Calculated properties

La3Al2Sn2 (Immm), (0 1 0)-oriented surface, d_slab = 9.1 Å by PET-OMAD-S (machine-learned potential) -> surface energy σ 0.83 J m-2
CaCu4Zn2 (I4/mmm), (1 0 1)-oriented surface, d_slab = 3.9 Å by WC (remark: doubtful: it includes the strain energy of another functional's geometry) -> surface energy σ 1.80 J m-2
CoAuCuSn3 (P-3m1), (10-10)-oriented surface, d_slab = 10.6 Å by DFT (PBEsol) -> surface energy σ 1.05 J m-2
La6CN2 (P-1), (1 1 0)-oriented surface, d_slab = 6.2 Å by r2SCAN meta-GGA (remark: doubtful: it includes the strain energy of another functional's geometry) -> surface energy σ 0.75 J m-2
Ti3Ir2CuGaAl2 (Amm2), (010) surface, 12.4 Å film by HSE06 hybrid DFT (remark: doubtful: it includes the strain energy of another functional's geometry) -> surface energy σ 2.58 J m-2
ScPtNiGa (P6_3mc), (10-10)-oriented surface, d_slab = 7.2 Å by DFT (PBEsol) -> surface energy σ 2.08 J m-2
KLi2As (R-3m), (11-20)-oriented surface, d_slab = 11.0 Å by DFT (PBEsol) -> surface energy σ 0.68 J m-2
V8Ir (I4/mmm), (1 0 0)-oriented surface, d_slab = 8.9 Å by PET-OMat-S (machine-learned potential) -> surface energy σ 2.85 J m-2
PdAgZnIn (F-43m), (1 1 0)-oriented surface, d_slab = 6.8 Å by r2SCAN meta-GGA -> surface energy σ 0.86 J m-2
ScV2B6 (P6/mmm), (10-10)-oriented surface, d_slab = 13.6 Å by HSEsol (remark: doubtful: it includes the strain energy of another functional's geometry) -> surface energy σ 4.41 J m-2
CdZn2SeTe2 (I-4m2), (100) surface, 10.7 Å film by HSE06 hybrid DFT -> surface energy σ 0.25 J m-2
FrKCl2 (R-3m), (11-20)-oriented surface, d_slab = 7.0 Å by PBEsol+SOC -> surface energy σ 0.22 J m-2
PtNi6Zn2 (C2/m), (1 0 0)-oriented surface, d_slab = 7.6 Å by r2SCAN meta-GGA -> surface energy σ 1.93 J m-2
TiPo (P6_3/mmc), (10-10)-oriented surface, d_slab = 9.7 Å by r2SCAN meta-GGA -> surface energy σ 0.48 J m-2
Ni8Al (I4/mmm), (0 0 1)-oriented surface, d_slab = 7.0 Å by DFT-LDA (remark: doubtful: it includes the strain energy of another functional's geometry) -> surface energy σ 3.17 J m-2
TaNbNi (Fddd), (1 0 0)-oriented surface, d_slab = 5.0 Å by SG4 (remark: doubtful: it includes the strain energy of another functional's geometry) -> surface energy σ 2.76 J m-2